{"compound": "K2PtBr4", "space_group": "P4/mmm", "method": "r²SCAN + spin-orbit coupling", "remark": "The undoped crystal's own electrons and holes change the coefficient by 10 μV/K or more up to 10¹⁸ per cm³ at 900 K, and the second set's often at heavier doping and lower temperature too. Those values hang on the gap, and on giving electrons and holes the same relaxation time. r2SCAN usually makes a gap too narrow. HSE06 gives these bands a gap of 2.53 eV", "intrinsic thermopower at 900 K with a scattering rate proportional to the density of states [μV K⁻¹]": -836}
{"compound": "Ag2CdSiTeSe3", "space_group": "Cm", "method": "r²SCAN + spin-orbit coupling", "remark": "The undoped crystal's own electrons and holes change the coefficient by 10 μV/K or more up to 10¹⁸ per cm³ at 600 K and up to 10¹⁹ at 900 K, and the second set's often at heavier doping and lower temperature too. Those values, of which some even have their sign reversed, hang on the gap, and on giving electrons and holes the same relaxation time. r2SCAN usually makes a gap too narrow. HSE06 gives these bands a gap of 1.20 eV", "intrinsic thermopower at 600 K with a scattering rate proportional to the density of states [μV K⁻¹]": -543, "intrinsic thermopower at 900 K with a scattering rate proportional to the density of states [μV K⁻¹]": -348}
{"compound": "LaY2In3Te6", "space_group": "C2/m", "method": "HSE06 + spin-orbit coupling", "intrinsic thermopower at room temperature with a scattering rate proportional to the density of states [μV K⁻¹]": 459, "intrinsic thermopower at 600 K with a scattering rate proportional to the density of states [μV K⁻¹]": 236, "intrinsic thermopower at 900 K with a scattering rate proportional to the density of states [μV K⁻¹]": 167}
{"compound": "Sr5Ge3 (strontium germanide)", "space_group": "I4/mcm", "method": "HSE06 + spin-orbit coupling", "intrinsic thermopower at room temperature with a scattering rate proportional to the density of states [μV K⁻¹]": -74, "intrinsic thermopower at 600 K with a scattering rate proportional to the density of states [μV K⁻¹]": -29, "intrinsic thermopower at 900 K with a scattering rate proportional to the density of states [μV K⁻¹]": -26}
{"compound": "wurtzite indium(III) nitride", "space_group": "P63mc", "method": "HSE06 + spin-orbit coupling", "intrinsic thermopower at 600 K with a scattering rate proportional to the density of states [μV K⁻¹]": -490, "intrinsic thermopower at 900 K with a scattering rate proportional to the density of states [μV K⁻¹]": -303}
{"compound": "Ba2Cu2O5 (barium copper oxide)", "space_group": "Pna21", "method": "r²SCAN + spin-orbit coupling", "remark": "The undoped crystal's own electrons and holes change the coefficient by 10 μV/K or more up to 10¹⁹ per cm³ at 900 K, and the second set's often at heavier doping and lower temperature too. Those values, of which some even have their sign reversed, hang on the gap, and on giving electrons and holes the same relaxation time. r2SCAN usually makes a gap too narrow. HSE06 gives these bands a gap of 2.54 eV; The holes are so heavy that they may hop rather than move in bands, which the calculation assumes", "intrinsic thermopower at 900 K with a scattering rate proportional to the density of states [μV K⁻¹]": -723}
{"compound": "rock-salt praseodymium mononitride", "method": "hybrid DFT (HSE06)", "intrinsic thermopower at room temperature with a scattering rate proportional to the density of states [μV K⁻¹]": -792, "intrinsic thermopower at 600 K with a scattering rate proportional to the density of states [μV K⁻¹]": -446, "intrinsic thermopower at 900 K with a scattering rate proportional to the density of states [μV K⁻¹]": -319}
{"compound": "filled skutterudite ThRu4P12", "method": "r²SCAN + spin-orbit coupling", "remark": "The undoped crystal's own electrons and holes change the coefficient by 10 μV/K or more up to 10¹⁸ per cm³ at 300 K, up to 10¹⁹ at 600 K and up to 10²⁰ at 900 K, and the second set's often at heavier doping and lower temperature too. Those values hang on the gap, and on giving electrons and holes the same relaxation time. r2SCAN usually makes a gap too narrow. HSE06 gives these bands a gap of 0.37 eV", "intrinsic thermopower at room temperature with a scattering rate proportional to the density of states [μV K⁻¹]": 309, "intrinsic thermopower at 600 K with a scattering rate proportional to the density of states [μV K⁻¹]": 160, "intrinsic thermopower at 900 K with a scattering rate proportional to the density of states [μV K⁻¹]": 118}
{"compound": "Cu2BeGeTe4", "space_group": "I-4", "method": "HSE06 + spin-orbit coupling", "intrinsic thermopower at room temperature with a scattering rate proportional to the density of states [μV K⁻¹]": -315, "intrinsic thermopower at 600 K with a scattering rate proportional to the density of states [μV K⁻¹]": -146, "intrinsic thermopower at 900 K with a scattering rate proportional to the density of states [μV K⁻¹]": -63}
{"compound": "LaCuMg2S4 (lanthanum copper magnesium sulfide)", "space_group": "Cmcm", "method": "r²SCAN + spin-orbit coupling", "intrinsic thermopower at 900 K with a scattering rate proportional to the density of states [μV K⁻¹]": -756}
{"compound": "Ir4Si5", "space_group": "P21/m", "method": "HSE06 + spin-orbit coupling", "intrinsic thermopower at room temperature with a scattering rate proportional to the density of states [μV K⁻¹]": -7, "intrinsic thermopower at 600 K with a scattering rate proportional to the density of states [μV K⁻¹]": -17, "intrinsic thermopower at 900 K with a scattering rate proportional to the density of states [μV K⁻¹]": -26}
{"compound": "BaCaZnTe3 (barium calcium zinc telluride)", "space_group": "Cmcm", "method": "r²SCAN + spin-orbit coupling", "intrinsic thermopower at 900 K with a scattering rate proportional to the density of states [μV K⁻¹]": -555}
{"compound": "K2PtC2 (potassium platinum carbide)", "space_group": "P-3m1", "method": "r²SCAN + spin-orbit coupling", "remark": "The undoped crystal's own electrons and holes change the coefficient by 10 μV/K or more up to 10¹⁸ per cm³ at 600 K and up to 10¹⁹ at 900 K, and the second set's often at heavier doping and lower temperature too. Those values hang on the gap, and on giving electrons and holes the same relaxation time. r2SCAN usually makes a gap too narrow. HSE06 gives these bands a gap of 1.32 eV", "intrinsic thermopower at 600 K with a scattering rate proportional to the density of states [μV K⁻¹]": -555, "intrinsic thermopower at 900 K with a scattering rate proportional to the density of states [μV K⁻¹]": -332}
{"compound": "Cd2TeSe", "space_group": "R3m", "method": "r²SCAN + spin-orbit coupling", "remark": "The undoped crystal's own electrons and holes change the coefficient by 10 μV/K or more up to 10¹⁸ per cm³ at 600 K and up to 10¹⁹ at 900 K, and the second set's often at heavier doping and lower temperature too. Those values, of which some even have their sign reversed, hang on the gap, and on giving electrons and holes the same relaxation time. r2SCAN usually makes a gap too narrow. HSE06 gives these bands a gap of 0.77 eV", "intrinsic thermopower at room temperature with a scattering rate proportional to the density of states [μV K⁻¹]": -704, "intrinsic thermopower at 600 K with a scattering rate proportional to the density of states [μV K⁻¹]": -368, "intrinsic thermopower at 900 K with a scattering rate proportional to the density of states [μV K⁻¹]": -253}
{"compound": "intermetallic RhGa3", "space_group": "P42/mnm", "method": "r²SCAN + spin-orbit coupling", "remark": "The undoped crystal's own electrons and holes change the coefficient by 10 μV/K or more up to 10²¹ per cm³ at 300 K, up to 10²¹ at 600 K and up to 10²¹ at 900 K, and the second set's often at heavier doping and lower temperature too. Those values, of which some even have their sign reversed, hang on the overlap, and on giving electrons and holes the same relaxation time. HSE06 gives these bands no gap", "intrinsic thermopower at room temperature with a scattering rate proportional to the density of states [μV K⁻¹]": -31, "intrinsic thermopower at 600 K with a scattering rate proportional to the density of states [μV K⁻¹]": -41, "intrinsic thermopower at 900 K with a scattering rate proportional to the density of states [μV K⁻¹]": -44}
{"compound": "Cs2PdI2Br4", "space_group": "I4/mmm", "method": "r²SCAN + spin-orbit coupling", "remark": "The undoped crystal's own electrons and holes change the coefficient by 10 μV/K or more up to 10¹⁹ per cm³ at 600 K and up to 10²⁰ at 900 K, and the second set's often at heavier doping and lower temperature too. Those values, of which some even have their sign reversed, hang on the gap, and on giving electrons and holes the same relaxation time. r2SCAN usually makes a gap too narrow. HSE06 gives these bands a gap of 1.02 eV", "intrinsic thermopower at room temperature with a scattering rate proportional to the density of states [μV K⁻¹]": -747, "intrinsic thermopower at 600 K with a scattering rate proportional to the density of states [μV K⁻¹]": -418, "intrinsic thermopower at 900 K with a scattering rate proportional to the density of states [μV K⁻¹]": -310}
{"compound": "Ba7Bi4O", "space_group": "C2/m", "method": "HSE06 + spin-orbit coupling", "intrinsic thermopower at 600 K with a scattering rate proportional to the density of states [μV K⁻¹]": -876, "intrinsic thermopower at 900 K with a scattering rate proportional to the density of states [μV K⁻¹]": -580}
{"compound": "CaPbO3", "space_group": "Pnma", "method": "HSE06 + spin-orbit coupling", "intrinsic thermopower at 900 K with a scattering rate proportional to the density of states [μV K⁻¹]": -949}
{"compound": "CaBi4O9 (calcium bismuth oxide)", "space_group": "P2/c", "method": "r²SCAN + spin-orbit coupling", "remark": "The undoped crystal's own electrons and holes change the coefficient by 10 μV/K or more up to 10¹⁸ per cm³ at 900 K, and the second set's often at heavier doping and lower temperature too. Those values hang on the gap, and on giving electrons and holes the same relaxation time. r2SCAN usually makes a gap too narrow. HSE06 gives these bands a gap of 2.13 eV", "intrinsic thermopower at 900 K with a scattering rate proportional to the density of states [μV K⁻¹]": -625}
{"compound": "Cu2HgSiTe2Se2", "space_group": "C2", "method": "HSE06 + spin-orbit coupling", "intrinsic thermopower at 600 K with a scattering rate proportional to the density of states [μV K⁻¹]": -604, "intrinsic thermopower at 900 K with a scattering rate proportional to the density of states [μV K⁻¹]": -408}
{"compound": "Ca3SiO", "space_group": "Pm-3m", "method": "r²SCAN + spin-orbit coupling", "remark": "The undoped crystal's own electrons and holes change the coefficient by 10 μV/K or more up to 10¹⁸ per cm³ at 300 K, up to 10¹⁹ at 600 K and up to 10¹⁹ at 900 K, and the second set's often at heavier doping and lower temperature too. Those values hang on the gap, and on giving electrons and holes the same relaxation time. r2SCAN usually makes a gap too narrow. HSE06 gives these bands a gap of 0.46 eV", "intrinsic thermopower at room temperature with a scattering rate proportional to the density of states [μV K⁻¹]": -82, "intrinsic thermopower at 600 K with a scattering rate proportional to the density of states [μV K⁻¹]": -12, "intrinsic thermopower at 900 K with a scattering rate proportional to the density of states [μV K⁻¹]": 13}
{"compound": "BeSiAsP", "space_group": "Cc", "method": "HSE06 + spin-orbit coupling", "intrinsic thermopower at 900 K with a scattering rate proportional to the density of states [μV K⁻¹]": -120}
{"compound": "MoTe2", "space_group": "P-6m2", "method": "HSE06 + spin-orbit coupling", "intrinsic thermopower at 600 K with a scattering rate proportional to the density of states [μV K⁻¹]": 571, "intrinsic thermopower at 900 K with a scattering rate proportional to the density of states [μV K⁻¹]": 358}
{"compound": "AgHg2InS4 (silver mercury indium sulfide)", "space_group": "I-42m", "method": "r²SCAN + spin-orbit coupling", "remark": "The undoped crystal's own electrons and holes change the coefficient by 10 μV/K or more up to 10¹⁹ per cm³ at 600 K and up to 10²⁰ at 900 K, and the second set's often at heavier doping and lower temperature too. Those values, of which some even have their sign reversed, hang on the gap, and on giving electrons and holes the same relaxation time. r2SCAN usually makes a gap too narrow. HSE06 gives these bands a gap of 0.90 eV", "intrinsic thermopower at room temperature with a scattering rate proportional to the density of states [μV K⁻¹]": -375, "intrinsic thermopower at 600 K with a scattering rate proportional to the density of states [μV K⁻¹]": -171, "intrinsic thermopower at 900 K with a scattering rate proportional to the density of states [μV K⁻¹]": -112}